r2SCAN+rVV10 predicts that one N2 molecule in hydrogenated amorphous SiCN with 21 atomic percent hydrogen (simulated as Si$_{46}$N$_{32}$C$_{26}$H$_{28}$) (at rest in the lowest-energy site of one cell, centered 2.18 Å from the nearest atom of the pristine glass, shortest contact N–H 2.21 Å) (remark: the glass is a bond-switching model; for the intact gas, which may also react with the glass) has a highest harmonic frequency of the guest (host atoms fixed) of 2450 cm^-1, a 2nd highest harmonic frequency of the guest (host atoms fixed) of 200 cm^-1, a rigid-host harmonic frequency ω of guest mode 3 (in descending order of frequency) of 190 cm^-1, a guest harm. vib. freq. (4th highest, glass fixed) of 160 cm^-1, a guest harm. vib. freq. (5th highest, glass fixed) of 130 cm^-1 and a guest harm. vib. freq. (6th highest, glass fixed) of 90 cm^-1. r2SCAN+rVV10 gives one CH4 molecule in a-SiOCN (11 at.% H, Si$_{40}$O$_{40}$N$_{18}$C$_{10}$H$_{14}$ supercell) (lowest-energy interstitial site of one cell, centre 2.79 Å from the nearest pristine host atom, shortest nonbonded contact H···H 2.25 Å, static configuration) (remark: the glass is a bond-switching model) a guest harm. vib. freq. (7th highest, glass fixed) of 1330 cm^-1, a guest harm. vib. freq. (8th highest, glass fixed) of 1310 cm^-1, a guest harm. vib. freq. (9th highest, glass fixed) of 1290 cm^-1, a guest harm. vib. freq. (10th highest, glass fixed) of 220 cm^-1, a guest harm. vib. freq. (11th highest, glass fixed) of 180 cm^-1 and a guest harm. vib. freq. (12th highest, glass fixed) of 140 cm^-1.